Calculations on the hafnium zirconium tin arsenide HfZrSn2As2 [P4mm, #99] with r2SCAN yield a density of 8.431 g cm⁻³, a mean distance to the closest neighbouring atom of 2.784 Å, a unit-cell edge length a of 3.908 Å, a c-axis length of 8.474 Å and an average distance from the Sn site to its 8 nearest neighbors of 2.955 Å.

Calculations on the barium zirconium oxide BaZr4O9 [Pmmn, #59] with r2SCAN yield a density of 4.952 g cm⁻³, a mean distance to the closest neighbouring atom of 2.063 Å, a unit-cell edge length a of 3.997 Å, a b-axis lattice constant of 15.93 Å, a c-axis length of 6.808 Å and an average distance from the Zr site to its 6 nearest neighbors of 2.117 Å.

Calculations on the gold indium selenide AuInSe2 [R-3m, #166] with PBEsol yield a density of 9.043 g cm⁻³, a mean distance to the closest neighbouring atom of 2.761 Å, a unit-cell edge length a of 3.961 Å, a c-axis length of 19.04 Å and an average distance from the Au site to its 6 nearest neighbors of 2.738 Å.

With r²SCAN+rVV10, we obtain for CdGe2O2Cl2 [C2/m, #12] a density of 4.491 g cm⁻³, a mean distance to the closest neighbouring atom of 2.182 Å, a unit-cell edge length a of 12.46 Å, a b-axis lattice constant of 3.499 Å, a c-axis length of 7.796 Å and a β (conventional cell) of 128.4 °.

Calculations on HfTaAl [P63/mmc] with r2SCAN yield a density of 11.77 g cm⁻³, a mean distance to the closest neighbouring atom of 2.759 Å, a unit-cell edge length a of 4.747 Å, a c-axis length of 5.589 Å and an average distance from the Hf site to its 11 nearest neighbors of 2.934 Å.

Calculations on the tin tantalum selenide SnTaSe4 [C2/m, #12] with r²SCAN+rVV10 yield a density of 6.771 g cm⁻³, a mean distance to the closest neighbouring atom of 2.618 Å, a unit-cell edge length a of 13.85 Å, a b-axis lattice constant of 3.677 Å, a c-axis length of 6.753 Å and a β (conventional cell) of 118.6 °.

Calculations on the beryllium copper gallium selenide BeCuGaSe3 [Cc, #9] with HSE06 yield a density of 5.169 g cm⁻³, a mean distance to the closest neighbouring atom of 2.283 Å, a unit-cell edge length a of 6.681 Å, a b-axis lattice constant of 11.58 Å, a c-axis length of 6.680 Å and a β (conventional cell) of 109.4 °.

As measured, SiSeS (phase not stated) has a density of 2.63 g/cm³ (orthorhombic, shock-synthesised). Calculations on SiSeS [Pccm, #49] with HSE06+D3 yield a density of 2.750 g cm⁻³, a mean distance to the closest neighbouring atom of 2.200 Å, a unit-cell edge length a of 5.702 Å, a b-axis lattice constant of 10.39 Å and a c-axis length of 5.672 Å.

With r2SCAN, we obtain for Lu5Cu4Al [P4/mmm] a density of 9.814 g cm⁻³, a mean distance to the closest neighbouring atom of 2.915 Å, a unit-cell edge length a of 3.372 Å, a c-axis length of 17.20 Å and a mean first-shell distance at the Lu site of 3.026 Å.

Calculations on ZrTiFe2Ir2In2 [P-4m2, #115] with r2SCAN yield a density of 11.56 g cm⁻³, a mean distance to the closest neighbouring atom of 2.704 Å, a unit-cell edge length a of 4.440 Å, a c-axis length of 6.300 Å and an average distance from the In site to its 8 nearest neighbors of 2.723 Å.

Calculations on the manganese osmium silicide Mn2OsSi [F-43m, #216] with PBEsol yield a density of 11.46 g cm⁻³, a mean distance to the closest neighbouring atom of 2.490 Å, a unit-cell edge length a of 5.750 Å and an average distance from the Os site to its 8 nearest neighbors of 2.490 Å.

Calculations on Cs2Ag3I2Br3 [C2/m, #12] with HSE06 yield a density of 4.739 g cm⁻³, a mean distance to the closest neighbouring atom of 2.941 Å, a unit-cell edge length a of 16.30 Å, a b-axis lattice constant of 4.896 Å, a c-axis length of 10.74 Å and a β (conventional cell) of 117.7 °.

With rVV10, we obtain for C11H20As2O3 [P1, #1] a density of 1.638 g cm⁻³, a mean distance to the closest neighbouring atom of 1.168 Å, a unit-cell edge length a of 5.900 Å, a b-axis lattice constant of 7.980 Å and a c-axis length of 7.986 Å.

Calculations on In3Ga2As2Sb3 [Cm] with r2SCAN yield a density of 5.549 g cm⁻³, a mean distance to the closest neighbouring atom of 2.606 Å, a unit-cell edge length a of 14.54 Å, a b-axis lattice constant of 4.384 Å, a c-axis length of 10.78 Å and a β (conventional cell) of 119.5 °.

With r2SCAN, we obtain for the aluminum tin telluride Al2SnTe [I-42d, #122] a density of 4.114 g cm⁻³, a mean distance to the closest neighbouring atom of 2.671 Å, a unit-cell edge length a of 6.220 Å, a c-axis length of 12.53 Å and an average distance from the Te site to its 4 nearest neighbors of 2.761 Å.

In the lab, AgSbTe2 (Fm-3m) shows a density of 7.12 g/cm³ (composition possibly Ag19Sb29Te52). With PBEsol, we obtain for silver antimony telluride [Amm2, #38] a density of 7.570 g cm⁻³, a mean distance to the closest neighbouring atom of 2.866 Å, a unit-cell edge length a of 4.225 Å, a b-axis lattice constant of 5.926 Å, a c-axis length of 8.496 Å and a shortest Ag nearest-neighbor distance of 2.815 Å.